{"formula": "beta-mercuric sulfide", "sg": "F4̄3m", "xc": "the RPA on a second structure type (on r2SCAN's orbitals)", "RPA total energy of the NaCl-type polymorph relative to this structure [meV/atom]": 130, "absolute value of the energy difference with respect to the NaCl-type structure in the random-phase approximation [meV/atom]": 130}
{"formula": "wurtzite MgSe", "sg": "P63mc", "case": "type: rock salt", "xc": "the RPA on a second structure type (on r2SCAN's orbitals)", "RPA total energy of the NaCl-type polymorph relative to this structure [meV/atom]": -7}